Calculated properties

## chromium(III) oxychloride (CrOCl), isolated sheet
PBE+U results
ionization energy: 6.5 eV

## GeBi2Te4 (R3m)
PET-OMat-S (machine-learned potential) results
remark: doubtful: it includes the strain energy of another functional's geometry
formation energy: -0.2 eV/atom
experimental value: GeBi2Te4 (R-3m): formation enthalpy -114 kJ/mol